First-principles data

PBEsol run on Al5PtCo2 (space group I4/mmm) finished: single-crystal elastic constant C33 = 163.8 GPa, single-crystal elastic constant C44 = 78.52 GPa, Poisson's ratio νH in the Hill approximation = 0.334, vL (polycrystal) = 5.770 km/s, transverse elastic wave velocity in the polycrystal = 2.878 km/s, Debye temperature ΘD from the average sound velocity = 408.2 K
HSE06 run on CdB2O4 (cadmium metaborate) (space group I4/m, #87), -3.6% strain along [001], no Poisson relaxation finished: computed Eg (direct) = 5.116 eV, hole conductivity effective mass (directional harmonic mean) = 1.494 m_e, total energy per atom referenced to zero strain = 17.89 meV atom⁻¹, applied uniaxial stress (σ > 0 for tension) = -14.62 GPa
rVV10 run on C26H12Br4FeO2S12 (space group C2/c, #15) finished: electronic density of states near the Fermi level (within about 0.4 eV) = 0.112 states/eV per atom, DOS spin polarization near EF = -41.10 %, max. atomic spin moment ms = 3.641 μ_B
HISS run on SrYFe2O5 (space group P4/mmm, #123) finished: net magnetization = 1.00 μB/atom